Computed values

With DFT-PBEsol, we obtain for C2 Mn6 O1 (P4₂/mnm) a magnetic moment of 1.34 μB/atom. With GFN1-xTB (tight binding), we obtain for ordered Ge₀.₂Si₀.₈C (Cm) (on the lattice of SnSi4C5) a calculated smallest direct gap of 2.550 eV. Calculations on C40 CrSi2 (P6222) (-2% uniaxial strain along [11-20]) with r²SCAN50 yield a calculated band gap of 4.11 eV. Experimentally, unstrained CrSi2 (P6222) has a band gap of 0.3 eV (approximate value). Calculations on ordered AlI₀.₅Br₀.₅ (C2/m) (on the lattice of Ga2IBr) with r²SCAN-L yield a hole mass (harmonic mean over directions) of 0.335 m_e.